## Al(CH3)2Cl on mono-F-terminated Si(100)-2×1 (one F per dimer atom), associative (non-dissociative) adsorption at 0.85 nm⁻²
RPBE-D3//r²SCAN+rVV10 results
remark: not checked against measurements; counts from the monomer, though the vapour can be largely dimers; at best metastable, as a reacted form is lower in r2SCAN+rVV10
adsorption energy (negative if bound): -0.54 eV

## SiH3Cl on bare alpha-Al2O3(0001), associative (non-dissociative) adsorption at 0.73 nm⁻²
r²SCAN+rVV10 results
remark: not checked against measurements; partly dissociated, with a bond stretched by over 18%; at best metastable, as a reacted form is lower in r2SCAN+rVV10; a bond of the surface opens
adsorption energy (negative if bound): -1.66 eV

## CoCp2 adsorbed on Al/Co-terminated CoAl(110)
optB88-vdW//rev-vdW-DF2 results
remark: the same calculation in rev-vdW-DF2 missed its lab check; the program warned about an electronic state
adsorption energy (negative if bound): -1.22 eV
formation energy (against Co(s), CH4(g) and H2(g)): 11.15 eV

## HCN on Co/Si-terminated CoSi2(110)
RPBE//rev-vdW-DF2 results
remark: the same calculation in rev-vdW-DF2 missed its lab check
adsorption energy (negative if bound): -0.78 eV
formation energy (against CH4(g), NH3(g) and H2(g)): 2.42 eV

## ClF3 on an amorphous SiO2 surface with an Si-CH3 density of 4.1 nm⁻², associative (non-dissociative) adsorption at 0.69 nm⁻²
r²SCAN+rVV10 results
remark: not checked against measurements; one small patch, and a learned potential made the glass; at best metastable, as a reacted form is lower in r2SCAN+rVV10
adsorption energy (negative if bound): -0.52 eV

## MoOF/Mo(321)
r²SCAN+rVV10//rev-vdW-DF2 results
remark: the same calculation in rev-vdW-DF2 missed its lab check
adsorption energy (negative if bound): -6.52 eV
formation energy (against Mo(s), HF(g), H2O(g) and H2(g)): -3.13 eV

## C2H6 on clean NiAl(110), associative (non-dissociative) adsorption at 1.08 nm⁻²
rev-vdW-DF2 results
remark: the same calculation in r2SCAN+rVV10 missed its lab check
adsorption energy (negative if bound): -0.19 eV

## BH3 adsorbed on bare TiN(100), coverage 0.86 per nm², intact
rev-vdW-DF2 results
remark: the same calculation in r2SCAN+rVV10 missed its lab check; counts from the monomer, though the vapour can be largely dimers
adsorption energy (negative if bound): -2.36 eV

## HF adsorbed on Si-terminated tetragonal WSi2(112)
rev-vdW-DF2 results
remark: this method missed its lab check
adsorption energy (negative if bound): -0.26 eV

## SiH2(NHtBu)2 adsorbed on bare monoclinic HfO2(-111), associative (non-dissociative) adsorption at 0.76 nm⁻²
r²SCAN+rVV10 results
remark: not checked against measurements; at best metastable, as a reacted form is lower in r2SCAN+rVV10
adsorption energy (negative if bound): -2.51 eV

## HF adsorbed on amorphous InGaZnO4 with 6.9 OH per nm², coverage 0.86 per nm², intact
HSE06-D3//r²SCAN+rVV10 results
remark: not checked against measurements; one small patch, and a learned potential made the glass; the surface is metastable, as it has a lower form; at best metastable, as a reacted form is lower in r2SCAN+rVV10; a bond of the surface opens
adsorption energy (negative if bound): -0.94 eV

## HCl adsorbed on bare Si0.5Ge0.5(100), with buckled dimers (p(2×2)), coverage 0.82 per nm², intact
ωB97M-V//r²SCAN+rVV10 results
remark: the same calculation in r2SCAN+rVV10 missed its lab check; one random arrangement of the alloy; at best metastable, as a reacted form is lower in r2SCAN+rVV10
adsorption energy (negative if bound): -0.42 eV